Computed values

[PET-MAD-S 1.6 (machine-learned potential)] AuPd₂InSn₂ (P3̄m1, No. 164): softest optical mode frequency at q = 0 (negative if unstable) = 38.30 cm⁻¹